First-principles data

PET-OMat-S (machine-learned potential) run on Nb₃VAu₄ in I4/mmm, No. 139 finished: formation energy from the elements = -0.06 eV/atom